First-principles data

DFT-r2SCAN predicts that intermetallic Ca<sub>3</sub>Ag<sub>4</sub>Zn<sub>4</sub> (C2/m, No. 12) has a plasma frequency of 4.93 eV, a rms Fermi velocity of 6.78 ×10⁵ m/s, a resistivity times mean free path of 14.6 ×10⁻¹⁶ Ω m², a lowest plasma frequency of 4.46 eV, a highest plasma frequency of 5.55 eV and a resistivity times mean free path along best axis of 11.5 ×10⁻¹⁶ Ω m².
r²SCAN+rVV10 gives C<sub>16</sub>H<sub>26</sub>Cu<sub>2</sub>N<sub>4</sub>O<sub>12</sub> (P-1, No. 2) an electrons per atom (filled shells, C 2p) of 2.5, a band centre from the valence band top (filled shells, C 2p) of -5.71 eV, an electrons per atom (filled shells, O 2p) of 4.8 and a band centre from the valence band top (filled shells, O 2p) of -4.31 eV.
DFT-r2SCAN gives LaCrZr<sub>2</sub>N<sub>4</sub> (lanthanum chromium zirconium nitride) (Cmcm, No. 63) a largest spin moment within a sphere of 1.92 μB.
DFT-r2SCAN gives intermetallic Gd<sub>2</sub>Co<sub>3</sub>Ga<sub>9</sub> (Cmcm, No. 63) a nearest neighbours (Co–Ga) of 2.49 Å and a nearest neighbours (Gd–Ga) of 2.96 Å.
DFT-r2SCAN predicts that Cu6Zn5 (Immm) has an energy of formation of 0.0 eV per atom.
r²SCAN+rVV10 predicts that C<sub>8</sub>H<sub>7</sub>BF<sub>3</sub>K (Pca2<sub>1</sub>, No. 29) has a hole mass (along a) of 18 m_e and a hole mass (along c) of 23 m_e.
r²SCAN+rVV10 gives Na<sub>4</sub>CP<sub>2</sub>O<sub>7</sub>·2H<sub>2</sub>O (P-4, No. 81) an electron density of states mass of 18 m_e, an effective density of conduction states at 300 K of 1.9e+21 per cm³, a distance to the next conduction band of 0.00 eV, a hole mass of 13 m_e, a hole density of states mass of 17 m_e and an effective density of valence states at 300 K of 1.8e+21 per cm³.
DFT-HSE06 predicts that Ba<sub>2</sub>OS (Cmc2<sub>1</sub>, No. 36) has a calculated band gap of 3.3 eV.